Calculated properties

crystal	system	method	remark	result
first intermediate in the aqueous oxidation of the Si-Si bond of SiH2(OH)-SiH3 (a cluster model of silicon) by H2O2 with F⁻	3 further explicit waters, etchant at 1 mol/L, its parts already together, multistep oxidation; at this point: adduct	B3LYP-D4/C-PCM	-	Si-Si distance (bond to the leaving group) 2.367 Å
third transition state in the aqueous cleavage of the Si-Si bond of SiHF2-SiH3 (a cluster model of silicon) by water (helped by NH3)	3 further explicit waters, etchant at 1 mol/L, associative path; at this point: 2 H transfers	B3LYP-D4/C-PCM	-	Si-Si distance (bond to the leaving group) 4.358 Å; magnitude of the imaginary frequency 1177 cm-1
the first transition state in the aqueous cleavage of the Si-Si bond of SiH2(SiH3)-SiH3 (a cluster model of silicon) by OH⁻	4 further explicit waters, etchant at 1 mol/L, associative path; at this point: Si-O forms	B3LYP-D4/C-PCM	-	Si-Si distance (bond to the leaving group) 2.344 Å; magnitude of the imaginary frequency 74 cm-1; Si-O distance (forming bond) 2.153 Å; angle between the forming bond and the bond to the leaving group 84 degrees
the second transition state in the aqueous oxidation of the Si-Si bond of SiF3-SiH2BH3⁻ (a cluster model of boron-doped silicon) by peracetic acid	3 further explicit waters, etchant at 1 mol/L, multistep oxidation; at this point: Si-O forms, Si-Si breaks, O-O breaks and H transfer	B3LYP-D4/C-PCM	-	Si-Si distance (bond to the leaving group) 2.409 Å; magnitude of the imaginary frequency 455 cm-1
first intermediate in the aqueous cleavage of the Si-Si bond of SiH(OSiH3)(SiH3)-SiH3 (a cluster model of silicon's native oxide) by water (helped by NH3)	3 further explicit waters, etchant at 1 mol/L, associative path; at this point: adduct	B3LYP-D4/C-PCM	-	Si-Si distance (bond to the leaving group) 2.353 Å
intermediate formed when ClO⁻ oxidizes the Si-Si bond of the silicon model cluster Si(SiH3)2F-SiH3 in water	3 further explicit waters, etchant at 1 mol/L, multistep oxidation; at this point: adduct	B3LYP-D4/C-PCM	-	Si-Si distance (bond to the leaving group) 2.361 Å; Si-O distance (new bond) 1.953 Å; angle between the new bond and the bond to the leaving group 86 degrees
intermediate formed when HO2⁻ oxidizes the Si-Si bond of the silicon model cluster Si(OH)3-SiH2SiH3 in water	3 further explicit waters, etchant at 1 mol/L, multistep oxidation; at this point: adduct	B3LYP-D4/C-PCM	-	Si-Si distance (bond to the leaving group) 2.380 Å
the fourth transition state in the aqueous cleavage of the Si-Si bond of Si(OH)F-Si on an edge of a ten-atom cage cut from silicon and capped with H, as on a (100) face (a cluster model of silicon) by acid hydrolysis with H3O⁺	3 further explicit waters, etchant at 1 mol/L, associative path; at this point: 2 H transfers	B3LYP-D4/C-PCM	-	Si-Si distance (bond to the leaving group) 4.020 Å; magnitude of the imaginary frequency 444 cm-1
gas-phase oxidative addition of Si2H6 to Cu(acac) to form Cu(SiH3)2(acac)	acac: acetylacetonate	ωB97X-D3(BJ)	the bond is only partly broken in the product	Si-Si distance (broken bond, in the product) 2.61 Å; Si-Si Mayer bond order (broken bond, in the product) 0.47; Cu-Si distance (new bond in the product) 2.28 Å; Hirshfeld charge on the Cu in the product 0.40 e
third transition state in the aqueous cleavage of the Si-Si bond of SiH3-SiH3 (a cluster model of silicon) by water	6 further explicit waters, in pure water, associative path; at this point: H transfer	B3LYP-D4/C-PCM	-	Si-Si distance (bond to the leaving group) 4.149 Å; magnitude of the imaginary frequency 183 cm-1
second transition state in the aqueous cleavage of the Si-Si bond of SiH2F-SiH3 (a cluster model of silicon) by acid hydrolysis with H3O⁺	3 further explicit waters, etchant at 1 mol/L, associative path; at this point: Si-Si breaks and 2 H transfers	B3LYP-D4/C-PCM	-	Si-Si distance (bond to the leaving group) 2.887 Å; magnitude of the imaginary frequency 148 cm-1
third transition state in the aqueous cleavage of the Si-Si bond of Si(OSiH3)(SiH3)2-SiH3 (a cluster model of silicon under its native oxide) by HF2⁻	3 further explicit waters, etchant at 1 mol/L, associative path; at this point: 2 H transfers	B3LYP-D4/C-PCM	-	Si-Si distance (bond to the leaving group) 4.084 Å; magnitude of the imaginary frequency 758 cm-1
the first intermediate in the aqueous cleavage of the Si-Si bond of Si(OH)F-Si on an edge of a ten-atom cage cut from silicon and capped with H, as on a (100) face (a cluster model of silicon) by HF2⁻ with NH4⁺	3 further explicit waters, etchant at 1 mol/L, its parts already together, associative path; at this point: adduct	B3LYP-D4/C-PCM	-	Si-Si distance (bond to the leaving group) 2.360 Å
second transition state of Si-Si bond rupture in SiH(SiH3)2-SiH3, modelling silicon, by F⁻(aq)	6 further explicit waters, etchant at 1 mol/L, direct path with no adduct; at this point: Si-O forms and 2 H transfers	B3LYP-D4/C-PCM	-	Si-Si distance (bond to the leaving group) 5.924 Å; magnitude of the imaginary frequency 1275 cm-1; Si-O distance (forming bond) 2.385 Å; angle between the forming bond and the bond to the leaving group 40 degrees
second transition state in the aqueous cleavage of the Si-Si bond of SiH(OSiH3)2-SiH3 (a cluster model of silicon's native oxide) by water (helped by NH3)	3 further explicit waters, etchant at 1 mol/L, associative path; at this point: Si-Si breaks	B3LYP-D4/C-PCM	-	Si-Si distance (bond to the leaving group) 2.988 Å; magnitude of the imaginary frequency 127 cm-1
first transition state in the aqueous oxidation of the Si-Si bond of Si(OH)3-Si(GeH3)3 (a cluster model of SiGe) by H2O2	3 further explicit waters, etchant at 1 mol/L, multistep oxidation; at this point: Si-O forms and H transfer	B3LYP-D4/C-PCM	-	Si-Si distance (bond to the leaving group) 2.359 Å; magnitude of the imaginary frequency 526 cm-1; Si-O distance (forming bond) 2.009 Å; angle between the forming bond and the bond to the leaving group 84 degrees
second transition state in the aqueous oxidation of the Si-Si bond of SiH2(NH2)-SiH3 (a cluster model of silicon-rich nitride) by HO2⁻	3 further explicit waters, etchant at 1 mol/L, multistep oxidation; at this point: Si-O forms and Si-O breaks	B3LYP-D4/C-PCM	-	Si-Si distance (bond to the leaving group) 2.341 Å; magnitude of the imaginary frequency 58 cm-1; Si-O distance (forming bond) 2.986 Å; angle between the forming bond and the bond to the leaving group 49 degrees